| Crystal | Symmetry | System | Functional | Remark | Result |
|---|---|---|---|---|---|
| gas-phase dissociative ionization e⁻ + Ti(vinyl)(NMe2)3 → Ti(vinyl)(NMe2)2 + NMe2⁺ (rearranged) + 2 e⁻ | - | - | ωB97M-V//ωB97X-D3(BJ) | not checked against measurements | thermochemical threshold energy at 0 K 9.05 eV |
| non-crystalline In-Ga oxide of metal composition In:Ga = 1:5 | - | O atom (bonded to 3 Ga; 2.68 Å from the defect) at interstitial H (charge -1; as H on metal; nearest metals Ga at 1.5 Å, In at 2.2 Å, Ga at 2.7 Å, Ga at 3.1 Å and Ga at 3.2 Å) | LAK on r²SCAN geometries | such values missed their lab check; a learned potential made the glass; usually not the lowest form at this charge | quadrupole coupling C_Q of ¹⁷O 4.75 MHz |
| SiH2Cl on Si-precovered (11.8 nm⁻²), Si-terminated TaSi2(10-12) | - | surface cell area 1.53 nm² | rev-vdW-DF2 | - | shortest bond from adsorbate Si to surface Si 2.34 Å; Si-H bond length within the adsorbate 1.49 Å; Si-Cl bond length within the adsorbate 2.08 Å |
| reaction 5 Ti(CH3CH(CH3)O)4(g) + 6 SiH3Cl(g) → Ti5Si3(s) + 20 CH3C(CH3)O(g) + 3 SiH2Cl2(g) + 16 H2(g) | - | - | optB88-vdW//rev-vdW-DF2 | this method missed its lab check, putting depositions too far uphill | electronic reaction energy 30.73 eV; reaction free energy with each gas at 1 bar (200 °C) 7.00 eV; reaction free energy with each gas at 1 bar (300 °C) 2.83 eV; reaction free energy with each gas at 1 bar (400 °C) -1.35 eV |
| hydroxylated α-Al2O3(0001) with 15.3 bridging OH/nm² | - | reaction CoCp(CO)2 → Co(C5H5)(CO)* + CO (neutral ligand's displacement), 1.37 nm² surface cell | HSE06-D3(BJ)//r²SCAN+rVV10 | not checked against measurements | adsorption energy before reaction (negative if bound) -0.87 eV; reaction energy (from the separated reactants to the separated products) 0.77 eV; reaction energy (from the separated reactants to the adsorbed products, before desorption) 0.56 eV; desorption energy of the gaseous product 0.21 eV |
| 4H-SiC | P6_3mc, hexagonal | nearest-neighbor C(Si)–S(C) pair, 4H polytype, charge +1, spin 1/2, on the hexagonal site of C and the quasi-cubic site of Si, about Cs symmetry, nucleus: Si with 4 C at 1.87 to 1.89 Å, 2.61 Å from the atom with the most spin, mean of 2 alike | DD-PBE0 on HSE06 geometries | the isotropic part lacks core polarization | isotropic ²⁹Si hyperfine coupling a -52.8 MHz; axial ²⁹Si hyperfine coupling b (A∥ = a + 2b) -2.68 MHz |
| clean InAs(001)-β2(2×4) | - | reaction H2S(g) → SH* + H* (dissociative adsorption; SH goes to the In atom and H to the As atom) at a threefold atom at the trench's edge and the dimer atom that it bears (bare In and bare As), 2.96 nm² cell | r²SCAN+rVV10 | - | zero-point correction to the activation barrier (from the adsorbed state) -0.10 eV; zero-point correction to the transition-state energy (relative to the separated reactants) -0.04 eV; zero-point correction to the adsorption energy before reaction 0.06 eV; zero-point correction to the reaction energy (from the separated reactants to the product) 0.04 eV |
| SiCl3N(C(CH3)(NCH3))(CH3) adsorbed on Ni/Si-terminated NiSi(010) (axes b < a < c) | - | - | optB88-vdW//rev-vdW-DF2 | the same calculation in rev-vdW-DF2 missed its lab check on binding energies; a lower, chelated state may have been missed | harmonic free energy of adsorption at 10 Pa (200 °C) -0.17 eV; harmonic free energy of adsorption at 10 Pa (300 °C) 0.16 eV; harmonic free energy of adsorption at 10 Pa (400 °C) 0.49 eV |
| the gas-phase protolysis GeCl4 + (CH3)2NNH2 → GeCl3NHN(CH3)2 + HCl | - | - | r²SCAN-D4//ωB97X-D3(BJ) | - | reaction enthalpy at 298 K 31.9 kJ/mol |
| second intermediate in the aqueous cleavage of the Si-H bond of SiH(CH3)2-H (a cluster model of hydrogen-rich SiC or SiCO) by F⁻ | - | 3 further explicit waters, etchant at 1 mol/L, associative path; at this point: with the bond broken and a new group on the center | ωB97M-V/SMD//B3LYP-D4 | - | intrinsic atomic orbital charge on the central Si 1.48 e; intrinsic atomic orbital charge on the leaving H -0.64 e; Si-F Wiberg bond order (new bond) 0.59 |
| zincblende CdS | F-43m, cubic | point defect Re(Cd), each chemical potential set to the energy per atom of the pure element | HSE06 | a hybrid suits this metal reservoir poorly; not checked against measurements | formation energy with Fermi level in mid gap 3.09 eV; most stable charge with Fermi level in mid gap 1 e; formation energy with Fermi level at valence band top (charge +3) 0.50 eV; formation energy with Fermi level at valence band top (charge +2) 1.02 eV; formation energy with Fermi level at valence band top (charge +1) 2.03 eV; formation energy with Fermi level at valence band top (charge 0) 4.01 eV |
| HfZrO4 | Pc, monoclinic | nearest-neighbor Al(Zr)–N(O) pair, polar orthorhombic phase, Hf and Zr in alternate (001) planes, charge +3, at a 3-fold site of O, C1 symmetry, atom: the defect's Al, with 4 O, 1 N, 1 Hf and 1 Zr as neighbours | r2SCAN | - | single-atom (Einstein) wavenumber (stiffest axis, with all other atoms held) 564 cm-1; single-atom (Einstein) wavenumber (middle axis, with all other atoms held) 470 cm-1; single-atom (Einstein) wavenumber (softest axis, with all other atoms held) 368 cm-1 |
| Co(CH2CHCH2)(CO)3 + AlH(CH3)2 → CoH(CO)3 + Al(CH2CHCH2)(CH3)2 ligand-exchange transition state in the gas phase | - | singlet PES | ωB97X-V | - | Co-C distance (breaking bond) 2.06 Å; Co-C Mayer bond order (breaking bond) 0.99; Al-H distance (breaking bond) 1.63 Å; Al-H Mayer bond order (breaking bond) 0.81; Co-H distance (forming bond) 2.39 Å; Co-H Mayer bond order (forming bond) 0.09 |
| Cu | Fm-3m, cubic | substitutional Rh-F pair (both on Cu sites), 108-site cell, d = 4.02 Å (sites 3.57 Å apart), no host neighbours in common | r2SCAN | - | change in the relaxation volume on pairing 0.2 Å³; largest displacement of a host atom 0.08 Å; Bader charge of Rh -0.45 e; shortest Rh-Cu distance 2.55 Å; displacement of Rh off the lattice site 0.00 Å; Bader charge of F -0.75 e |
| SiO2/4H-SiC(11-20) stack | - | C atom (bonded to 1 H at 1.09 Å and 3 Si at 1.86 to 1.90 Å; bonded to the added H; 2.2 Å into the 4H-SiC from the interface) at a Si vacancy with added 2 H (charge 0; 2.1 Å into the 4H-SiC from the interface) in a stack | HSE06 | one small model of the interface | intrinsic-atomic-orbital (IAO) charge of C (ground state) -1.00 e |
| Fe_3/(2×1)-O/W(110) (θ_O = 0.5 ML, O at 3-fold hollow sites) | - | minimum-energy geometry found, adsorbate–surface reaction allowed | r²SCAN+rVV10 | this method missed its lab check; it reacts with the surface, and a lower structure may well be missing | binding energy per atom against isolated adatoms (positive if bound) 0.47 eV; energy per atom relative to the bulk metal 0.89 eV; binding energy per atom against free atoms (positive if bound) 4.00 eV |
| monoclinic HfO2 | P2_1/c, monoclinic | point defect B(i) | DD-RSH-CAM | - | distance from the B atom to its nearest neighbour, O (charge -3) 1.40 Å |
| anatase TiO2 | I4_1/amd, tetragonal | nearest-neighbor N(O)–Y(Ti) pair, charge +1, spin 1/2, about Cs symmetry, nucleus: Ti with 5 O at 1.84 to 2.12 Å and 1 N at 1.98 Å, 1.98 Å from the atom with the most spin | r²SCAN on HSE06 geometries | - | quadrupole coupling eQVzz/h of ⁴⁷Ti 33.2 MHz; net spin on the atom (in its Voronoi cell) -0.024 electrons |
| wurtzite AlN | P63mc | Ga on Al's site next to interstitial N, in its lowest form at each charge | DD-r²SCAN | not checked against measurements | relaxation volume (charge +3, Fermi level at the valence band top) 16.3 Å³; relaxation volume (charge +3, Fermi level at the conduction band bottom) 37.4 Å³; slope of the formation energy with tensile biaxial strain in the (001) plane (charge +3, Fermi level at the valence band top) -65 meV/%; slope of the formation energy with tensile strain under uniaxial stress along [100] (charge +3, Fermi level at the valence band top, minimum over orientations) -27 meV/%; slope of the formation energy with tensile strain under uniaxial stress along [100] (charge +3, Fermi level at the valence band top, maximum over orientations) -16 meV/% |
| a single Mn adatom at an A step (with a square microfacet) of Ag(111) | - | - | r²SCAN+rVV10 | the adatom is metastable, as it's lower once it enters or rearranges the surface | distance to the nearest Ag atom (at the step's foot) 2.69 Å; Bader charge (at the step's foot) 0.66 e; magnitude of its Hirshfeld spin moment (at the step's foot) 4.81 μB |
| the aqueous equilibrium [Au(SO4)(H2O)]⁻ ⇌ [Au(SO4)(OH)]²⁻ + H⁺ | - | ligand, in any protonation state: sulfate | PBE0-D3(BJ)/SMD//B3LYP-D4 with no outer waters and a literature proton hydration energy | the same calculation in ωB97M-V/SMD missed its lab check; the method's mean absolute error on like measurements is 4.1 log units | pKa at 25 °C 5.7 |
| hydroxylated (101) surface of α-cristobalite SiO2 with 4.9 single silanol groups nm⁻² | - | etch step (*O)SiF3 + HF(g) + H2O(g) → *OH + H2O(g) + SiF4(g) (HF breaking the last Si-O back bond, with H2O as the proton's relay; once the site has reacted with 2 HF), 1.63 nm² surface cell | rev-vdW-DF2//r²SCAN+rVV10 | not checked against measurements | co-adsorption energy of both molecules before reaction (negative if bound) -1.29 eV; reaction energy (from the separated reactants to the separated products) -0.14 eV; reaction energy (from the separated reactants to the separated products, at the best site found) -0.23 eV; reaction energy (from the separated reactants to the adsorbed products, before desorption) -0.99 eV; desorption energy of both gaseous products 0.85 eV |
| perovskite SrZrO3 with 1 La for Sr and 1 K for Sr in 8 formula units | - | lowest arrangement found, stress-free, space group Pm | PBEsol | not checked against measurements | lowest zone-center optical phonon (40-atom cell, no LO-TO splitting) 65 cm-1; highest zone-center optical phonon (40-atom cell, no LO-TO splitting) 778 cm-1 |
| third transition state in the aqueous oxidation of the Si-Si bond of SiH2(SiH3)-SiH3 (a cluster model of silicon) by HO2⁻ | - | no further explicit waters, etchant at 1 mol/L, multistep oxidation; at this point: Si-O forms, Si-Si breaks and O-O breaks | B3LYP-D4/C-PCM | - | Si-Si distance (bond to the leaving group) 2.484 Å; magnitude of the imaginary frequency 446 cm-1 |
| zincblende GaP | - | nearest-neighbor Zn(Ga)–Zn(Ga) pair, charge -1, spin 1/2, about C2v symmetry, nucleus: P with 4 Ga at 2.35 to 2.37 Å, 3.84 Å from the atom with the most spin, mean of 4 alike | HSE06 | probably depends on the cell's size | net spin on the atom (in its Voronoi cell) 0.018 electrons; net p spin on the atom (in its PAW sphere) 0.012 electrons |
| N2* dissociation to 2 N* on NH/Mo(321) at a coverage of 12.6 NH/nm² | - | surface cell area 1.11 nm² | harmonic transition-state theory on RPBE//rev-vdW-DF2 | the barrier may be too high, as the path starts above the reactants' lowest state; the layer rearranges into a higher form than its reference, and a lower one may exist | log10 of the forward rate constant in s⁻¹ (200 °C) 1.7; log10 of the forward rate constant in s⁻¹ (300 °C) 3.4; log10 of the forward rate constant in s⁻¹ (400 °C) 4.7; log10 of the backward rate constant in s⁻¹ (300 °C, per site at unit coverages) -10.2 |
| surface reaction CoCl(ads) → Co(ads) + Cl(ads) on Co/Si-terminated CoSi2(110) | - | - | harmonic transition-state theory on r²SCAN+rVV10//rev-vdW-DF2 | the same calculation in rev-vdW-DF2 missed its lab check on barriers | log10 of the forward rate constant in s⁻¹ (200 °C) 11.1; log10 of the forward rate constant in s⁻¹ (300 °C) 11.3; log10 of the forward rate constant in s⁻¹ (400 °C) 11.4; log10 of the backward rate constant in s⁻¹ (300 °C, per site at unit coverages) 7.2 |
| SiHI2 + OH abstraction channel of the gas-phase O + SiH2I2 reaction | - | - | ωB97M-V//ωB97X-D3(BJ) | - | reaction enthalpy at 298 K -63.0 kJ/mol; Gibbs energy of reaction at 100 °C and 1 bar -74.9 kJ/mol; Gibbs energy of reaction at 200 °C and 1 bar -78.1 kJ/mol; Gibbs energy of reaction at 300 °C and 1 bar -81.2 kJ/mol; Gibbs energy of reaction at 400 °C and 1 bar -84.3 kJ/mol |
| zincblende AlAs | - | nearest-neighbor C(As)–Si(Al) pair, most favourable atomic arrangement for each defect charge | HSE06 | not checked against measurements | change in formation energy at a hydrostatic volume change of -1.5% (charge 0) -257 meV; change in formation energy at a hydrostatic volume change of +1.5% (charge 0) 248 meV; change in formation energy at -2% biaxial strain in the (001) plane in the most favourable orientation (charge 0) -359 meV; change in formation energy at +2% biaxial strain in the (001) plane in the most favourable orientation (charge 0) 348 meV; change in formation energy at -1% strain under uniaxial stress along [110] in the most favourable orientation (charge 0) -92 meV; change in formation energy at +1% strain under uniaxial stress along [110] in the most favourable orientation (charge 0) 81 meV |
| Mo-doped 2H-WS2 (P63/mmc) with 4.17% of W sites substituted (7.7×10²⁰ cm⁻³) | - | layered bulk, periodic dopants (q = 0), undoped r2SCAN+rVV10 cell, w/o SOC | LAK on r²SCAN+rVV10 geometries | not checked against measurements | dopant scattering potential for electrons (rms matrix element times cell volume, between states 0.66 Å⁻¹ apart and 0.00 eV from the band edge) 12 eV Å³ |
| a-In–Ga–Zn–O with cation ratio In:Ga:Zn = 2:1:3 | - | O atom (bonded to 1 In, 1 Ga and 1 Zn; 3.08 Å from the defect) at an O vacancy (charge 0; the missing O was bonded to 1 In, 1 Ga and 1 Zn; nearest metals Ga at 1.7 Å, Zn at 1.7 Å, In at 2.2 Å, In at 3.0 Å and Zn at 3.3 Å) | LAK on r²SCAN geometries | such values missed their lab check; a learned potential made the glass; the sign means little, as η is near 1 | quadrupole coupling C_Q of ¹⁷O 5.14 MHz |
| O vacancy with added H and F near the a-Al2O3/a-SiO2 interface | - | depth in a-Al2O3 = 1.2 Å, relative to interface 1 | r2SCAN | one site in one model; includes a wider rearrangement of the stack; the same calculation in HSE06 missed its lab check | transition level above valence band of amorphous Al2O3 (+2/0) 1.73 eV |